DFT results

Task: estimate the SevenNet-0+D3(BJ) (machine-learned potential) result for Ba2HfS4 (I4/mmm) (-2.25% biaxial strain in the (001) plane).
Answer: E_strain 11.45 meV atom⁻¹ and average of the two in-plane principal stresses (tension taken as positive) -3.196 GPa

Q: What does r2SCAN+SOC give for TaWC (Cm)?
A: The calculated band gap is 0.0 eV.